Computed values

r2SCAN+rVV10 predicts that an isolated sheet of monoclinic BiSb$_{3}$SeTe$_{5}$ in Cm (3 layers thick) (remark: doubtful) has an E$_{vac}$ − E$_{CBM}$ of 4.26 eV.
PET-OMAD-S (machine-learned potential) gives a neutral native N interstitial in hexagonal MoN in P6$_{3}$/mmc (N-rich limit, 32-atom supercell) an E$_{form}$ of 2.62 eV.
DFT (PBEsol) predicts that the (11-20) surface of MgCdSe2 in R-3m (5.9 Å film) has a surface energy σ of 0.79 J m-2.
DFT (PBEsol) gives rhombohedral ordered Mg$_{0.8}$Zn$_{0.2}$O in R$\bar{3}$m a formation energy of -2.54 eV per atom.
PBE+D3(BJ) gives trigonal ordered SnS$_{0.5}$Se$_{1.5}$ in P3m1 a cell length a of 3.796 Å and a unit-cell edge length c of 11.90 Å.
DFT (r2SCAN) gives a neutral missing Cd atom (site 6 of 6) in monoclinic Cd$_{3}$SeTe$_{2}$ in Pm (relative to the pure elements, supercell of 24 atoms) (remark: doubtful: it includes the strain energy of another functional's geometry) an E$_{form}$ of 2.88 eV.
PW91 predicts that trigonal Ga$_{2}$AlP$_{3}$(11$\bar{2}$0) surface in P3m1 (7.7-Å-thick slab) has an ionization potential (IP) of 5.55 eV.
DFT (r2SCAN) gives orthorhombic Nb$_{2}$WVO$_{8}$ in Cmm2 (remark: not the ground state) a DOS near E$_{F}$ (about ±0.4 eV) of 0.251 states/eV per atom, a spin polarisation near the Fermi level of 27.10 % and a max. atomic spin moment m$_{s}$ of 1.482 μ_B.
DFT (PBE) predicts that B20 RhSi(001) surface (7.1-Å-thick slab) has a surface energy σ of 1.36 J m-2.
DFT (r2SCAN) predicts that a neutral native N interstitial in monoclinic Y$_{2}$Sc$_{3}$AlN$_{6}$ in C2/m (supercell size: 36 atoms) (remark: doubtful) has a M$_{tot}$ per cell of 1 μ_B and a max. atomic spin moment m$_{s}$ of 0.174 μ_B.
DFT (PBE) gives cubic ordered NaBr$_{0.75}$Cl$_{0.25}$ in Pm$\bar{3}$m a static dielectric constant κ of 8.0.
DFT (r2SCAN) gives tetragonal ordered Sc$_{0.5}$Al$_{0.5}$N(110) surface in P4/mmm (15.0-Å-thick slab) an ionization potential (IP) of 3.75 eV.